Simulation summary

| formula | space group | theory | calculated min. direct gap [eV] | calculated band gap in the presence of spin-orbit coupling [eV] |
|---|---|---|---|---|
| TiGeO4 | P-42_1m, No. 113 | HSE06 | 3.26 | 3.26 |